uncovered (110) face of molybdenum, band of the umbrella of CH3 bonded to Mo and Si (mixed with the antisymmetric deformation of CH3 bonded to Mo and Si; 3 modes per cell) at the reacting site after the step SiHMe3 → SiMe3* + H*, 1.1 nm² cell
functional: rev-vdW-DF2
remark: not checked against measurements; the product may have lower forms
out-of-plane IR intensity per cell: 2.3 km/mol

a-InGaO (In:Ga = 2:1), In atom (with a share of the trapped electrons; neighbours O at 2.18, 2.23, 2.24, 2.29 and 2.47 Å; nearest metal In at 2.87 Å; 3.51 Å from the defect) at interstitial H (charge -1; as a hydroxyl; nearest metals Ga at 2.4 Å, In at 2.5 Å, In at 2.7 Å, In at 2.7 Å and In at 2.8 Å)
functional: LAK ΔSCF on r2SCAN geometries
remark: not checked against measurements; a learned potential made the glass; metals trap two of the electrons, and in HSE06 such forms are almost never as stable as charge +1; without the cell's charged background, about 0.2 eV higher per unit of positive charge
In 3d core-level binding energy shift relative to the In average in the defect-free film: -0.19 eV

hexagonal Ti5Si3 (space group P63/mcm), point defect Ir(i)
functional: optB86b-vdW on r2SCAN geometries
remark: not checked against measurements
heat of solution of Ir from bulk iridium: 0.47 eV

α-Al2O3 (space group R-3c), Hf on Al's site next to Si on Al's site, charge -1, spin 1/2, about C3 symmetry, nucleus: Hf with 6 O at 1.99 to 2.22 Å, part of the defect, 2.66 Å from the atom with the most spin
functional: HSE
remark: this charge is never the stable one
spin-up minus spin-down electron count in the atom's Voronoi cell: 0.044 electrons
s contribution to the site's PAW-sphere spin magnetisation: 0.001 electrons
integrated p spin density inside the atomic PAW sphere: 0.001 electrons
d-projected spin magnetization within the atom's PAW sphere: 0.038 electrons